According to B3LYP-D4/C-PCM with 12 explicit outer waters, Al(C3H2O4)(H2O)4⁺ (aq) (octahedral, singlet, ligand bound by 2 carboxyl O; ligand, in any protonation state: malonate) has a mean length of the Al–O bonds to the ligand's carboxyl donors of 1.879 Å, an average Al–O distance to the coordinated water molecules of 1.909 Å, a number of hydrogen bonds accepted from the solute by outer-shell water molecules of 8 and a count of accepted hydrogen bonds from outer-sphere water of 3.